{"formula": "SrInUBr6", "sg": "P-31c", "xc": "r2SCAN+U", "magnetic moment [μB/atom]": 0.33}
{"formula": "intermetallic ZrNbMn2", "sg": "P4/mmm", "xc": "r2SCAN", "magnetic moment [μB/atom]": 0.98}
{"formula": "intermetallic Mn2CuZn12", "sg": "Pmmm", "xc": "r2SCAN", "magnetic moment [μB/atom]": 0.00}
{"formula": "intermetallic HfTaFe2", "sg": "P4/mmm", "xc": "r2SCAN", "magnetic moment [μB/atom]": 0.00}
{"formula": "intermetallic Ba8MgIn2", "sg": "Immm", "xc": "r2SCAN", "magnetic moment [μB/atom]": 0.19}
{"formula": "iron vanadium oxide (FeV2O5)", "sg": "Cmcm", "xc": "r2SCAN+U", "magnetic moment [μB/atom]": 0.00}
{"formula": "sodium manganese fluoride (Na3MnF7)", "sg": "Cm", "xc": "r2SCAN+U", "magnetic moment [μB/atom]": 0.27}
{"formula": "rubidium uranium plutonium telluride (Rb4UPu3Te8)", "sg": "R-3m", "xc": "r2SCAN+rVV10", "magnetic moment [μB/atom]": 0.00}
{"formula": "intermetallic Hf6FeZn5", "sg": "Immm", "xc": "r2SCAN", "magnetic moment [μB/atom]": 0.02}
{"formula": "strontium calcium plutonium nitride (Sr3CaPu2N6)", "sg": "C2/m", "xc": "r2SCAN", "magnetic moment [μB/atom]": 0.50}
{"formula": "cesium ruthenium oxide (Cs3RuO3)", "sg": "Cmcm", "xc": "r2SCAN+rVV10", "magnetic moment [μB/atom]": 0.00}
{"formula": "intermetallic Ce5NiPb3", "sg": "P6_3/mcm", "xc": "r2SCAN", "magnetic moment [μB/atom]": 0.68}